First-principles data

Formula  Symmetry  System  Method  Result
RuSb  Pnma  (010) surface, 3.8 Å film  PBEsol  DOS within ~0.4 eV of E_F 1.183 states/eV per atom
tetragonal La2Y2Ge2O  I4/mmm  -  r2SCAN  DOS within ~0.2 eV of E_F 0.961 states/eV per atom
hexagonal Zr5Ir3  P63/mcm  Rh(Ir), 1 of 12 replaced  r2SCAN  lattice parameter a 8.043 Å; c 5.515 Å; average distance from the dopant site to its 11 nearest neighbors 2.936 Å; relative change in volume per atom -0.021 %
(010) alpha-PbO2 surface  Pbcn  8.9 Å thick  r²SCAN+rVV10  electron affinity χ 7.06 eV